Computed values

r2SCAN gives TlCaF$_3$ (R3m, #160) a theoretical density of 5.64 g/cm3, an energy relative to the most stable decomposition products of 38 meV per atom and an energy of cohesion of 4.62 eV atom⁻¹. r2SCAN predicts that La2AuP2O (C2/m) has a net magnetization of 0.00 μB/atom.